HSE06 predicts that SnSi2N2 (Cmc21) (temperature: 300) has a HSE06 κ_ph(300 K) along the crystallographic c axis from the Peierls–Boltzmann equation of 61.35 W m⁻¹ K⁻¹ and a Δκ_L/κ_L from natural to isotopically pure composition (HSE06, 300 K) of 8.1 %.